First-principles data

r2SCAN meta-GGA gives MgZr2N3 (space group I4_1/amd) a shear modulus G of 169 GPa and a Young's modulus E of 409 GPa.
r²SCAN+rVV10 gives the (10-11) surface of TlSr6Ag3Te14 (space group P63/mcm) (remark: perhaps lowered by a distortion) a surface energy per unit area of 0.52 J/m2.